crystal & space group & method & ΔH$_f$ [eV per atom] \\
\hline
TiV2Ga & Cmcm & r2SCAN & -0.27 \\
WRh$_2$Ir & Cmcm, No. 63 & r2SCAN & -0.32 \\
Sr$_3$Au$_9$Ga$_2$ & Immm, No. 71 & r2SCAN & -0.57 \\
NiPtCuIn & F$\bar{4}$3m, No. 216 & r2SCAN & -0.20 \\
Sr$_2$Pd$_4$Sb$_3$P & P$\bar{4}$m2, No. 115 & r2SCAN & -0.80 \\
LiAm$_2$Br$_6$ & C2/m, No. 12 & r²SCAN+rVV10 & -1.89 \\
Rb$_3$WF$_6$ & P4/mnc, No. 128 & r²SCAN+U & -2.86 \\
SrLaSeS & R3m & r²SCAN+rVV10 & -2.35 \\
ScZr$_2$Ag$_6$ & R$\bar{3}$m, No. 166 & r2SCAN & -0.07 \\
Ba2Pd6PtSi & C2/m & r2SCAN & -0.60 \\
FeRuIrGe & F-43m & r2SCAN & -0.21 \\
RbSe3S & P-1 & r²SCAN+rVV10 & -0.43 \\